First-principles data

hybrid DFT (HSE06) gives Cu substituting for Pt in Ca3Pt6PdB2 (C2/m) (1 in 18) a substitution energy of 1.22 eV. DFT (LDA) gives a gallium dopant on a boron site in w-boron nitride (1-in-36 replacement) (remark: doubtful: it includes the strain energy of another functional's geometry) a substitution energy of 4.69 eV. DFT (r2SCAN) predicts that a platinum dopant on a nickel site in Al5NiFe4 (No. 123) (1-in-4 replacement) (remark: doubtful) has a substitution energy of -2.35 eV. mBEEF gives an iodine dopant on an astatine site in francium astatide (FrAt) (No. 221) (1-in-16 replacement) a substitution energy of -0.06 eV. PET-OMat-S (machine-learned potential) predicts that a germanium dopant on a tantalum site in gadolinium tantalate (GdTaO4) (No. 13) (1-in-4 replacement) has a substitution energy of 6.15 eV. r2SCAN+SOC predicts that a zinc dopant on an aluminum site in Al3Cu2Y (No. 191) (1-in-18 replacement) (remark: doubtful: it includes the strain energy of another functional's geometry) has a substitution energy of -0.01 eV. hybrid DFT (HSE06) predicts that Zr substituting for Fe in rhombohedral BiFeO3 (R3c) (1 in 8) (remark: doubtful: it includes the strain energy of another functional's geometry) has a substitution energy of -4.18 eV. PET-OMat-S (machine-learned potential) gives a vanadium dopant on a palladium site (site 1 of 2) in TiAl3-type Pd3Ta (1-in-27 replacement) a substitution energy of 1.24 eV.